Computed values

Crystal & Space group & Case & Theory & Remark & Result \\
\hline
Ni2GeSi(110) surface & #26 & slab: large & RPBE & - & RPBE ΔE_ads(*H) -0.38 eV; RPBE ΔE_ads(*S) -0.78 eV; hydrogen adsorption energy minus sulfur adsorption energy calculated with the RPBE functional 0.40 eV \\
LaY2Ge2Te & Pmmn & (001) surface & DFT (r2SCAN) & - & surface energy γ 0.23 J/m2 \\
intermetallic FePd & #12 & - & DFT (r2SCAN) & - & ΔE_f -0.09 eV atom⁻¹ \\
Sr2Au2O7 & Imma & - & DFT (r2SCAN) & - & atomic volume 13.5 A^3/atom \\
intermetallic La4Ni3Ir & #6 & - & DFT (r2SCAN) & - & net magnetic moment μ 0.00 μ_B/atom \\
ZrHf2O5Se & #14 & - & r2SCAN+rVV10 & - & ΔE_f -3.44 eV atom⁻¹ \\
uranium zirconium carbide (UZr2C3) & #12 & - & DFT (r2SCAN) & - & shear elastic modulus 133 GPa; Young's modulus E 334 GPa \\
intermetallic Ti3Tc2Cd & #123 & - & DFT (r2SCAN) & - & atomic volume 16.1 A^3/atom \\
Ni3CoO4 & Pm-3m & - & r2SCAN+U & - & compression modulus 207 GPa \\
Al3SbP2 & P-421m & - & r2SCAN+rVV10 & - & net magnetic moment μ 0.00 μ_B/atom \\
intermetallic MoReIr2 & #63 & - & DFT (r2SCAN) & - & compression modulus 367 GPa \\
PbLu4Bi7Te18 & P-3m1 & (0001) surface & RPBE & - & adsorption energy of CO calculated with the RPBE functional -0.01 eV \\
Mo6Ti27CsC30O6 & #162 & - & DFT (r2SCAN) & - & density ρ 5.26 g cm⁻³; ΔE vs. competing phases 21 meV/atom; E_coh per atom 6.97 eV atom⁻¹; DOS(E_F) 0.14 per eV per atom \\
V2TcFe & Fm-3m & (111) surface & DFT (r2SCAN) & - & surface energy γ 2.93 J/m2 \\
intermetallic HfTiGa4(116) surface & #119 & - & DFT (r2SCAN) & on (116), next to Ga, Hf and Ti & r2SCAN E_act for surface dissociation of N2 (gas-phase initial state) 0.09 eV; dissociation barrier of adsorbed N2 (r2SCAN) 0.99 eV; transition-state (TS) energy for N2 splitting at the r2SCAN level 0.06 eV; r2SCAN dissociative adsorption energy of N2 (adjacent fragments) -2.65 eV \\
indium telluride (InTe3) & #164 & scheme: MBD-FI, parts: layers & HSE06 without dispersion (on r2SCAN+rVV10's structures) & - & HSE06 exfoliation energy without dispersion correction 0.4 meV/Å^2 \\